Q: What does r2SCAN+rVV10 give for a C atom (in C6H8Ir; bonded to 2 H and 2 C; one of 2 alike) of the adsorbed product of the step O-H* + Ir(MeCp)(chd) → O-Ir(chd)* + MeCpH (chd = 1,3-cyclohexadiene) on (101) face of alpha-cristobalite SiO$_2$ carrying 4.9 hydroxyls per square nanometre as single silanols (coverage 0.61 per nm²) (remark: the product may have lower forms)?
A: The shortest bond length C-H is 1.09 Å, the longest bond length C-H is 1.10 Å, the shortest bond length C-C is 1.51 Å, the longest bond length C-C is 1.54 Å and the height above the adsorbate-free surface's top heavy atom is 2.0 Å.